When triclinic In3BiSb4O12 [P1] is calculated with hybrid DFT (HSE06), the calculated E_g is 3.23 eV. When NaAgS [F-43m] is calculated with DFT (r2SCAN), the calculated E_g is 0.74 eV.